Computed values

PBEsol run on cubic Ba6SnO8 (No. 225), -1.5% biaxial strain in the (001) plane finished: theoretical band gap = 1.46 eV
HSE06+D3 run on P2O3 (R3m) finished: theoretical band gap = 5.43 eV
DD-RSH-CAM run on rhombohedral KTlI2 (No. 166), at 4 GPa finished: theoretical band gap = 4.14 eV
HSE12 run on monoclinic Al2Ga3N3As2 (No. 5) finished: theoretical band gap = 2.27 eV